Calculated properties

| Crystal | Space group | Theory | Result |
|---|---|---|---|
| Li2CuSb | F-43m | Boltzmann equation in r²SCAN | proportion of κ_L due to wave-like phonon tunnelling at room temperature (Boltzmann equation, r2SCAN) 5.95 %; κ_L anisotropy (max/min) at room temperature from the r²SCAN phonon BTE 1.00; smallest principal value of the lattice thermal conductivity tensor at room temperature calculated with the r²SCAN functional 3.88 W/m·K; mean phonon Γ/ω at room temperature (r2SCAN BTE) 3.16 %; Tr(κ_L)/3 at room temperature from DFT (r2SCAN) and the Boltzmann transport equation 3.88 W/m·K |
| Y2ZrO5 | Pnma | Boltzmann equation in r²SCAN | proportion of κ_L due to wave-like phonon tunnelling at room temperature (Boltzmann equation, r2SCAN) 10.01 %; κ_L anisotropy (max/min) at room temperature from the r²SCAN phonon BTE 1.31; minimum principal component of κ_ph(300 K) from the BTE at the r²SCAN level 5.85 W/m·K; mean relative phonon linewidth at room temperature (r2SCAN) 1.9 %; Tr(κ_L)/3 at room temperature from DFT (r2SCAN) and the Boltzmann transport equation 6.76 W/m·K |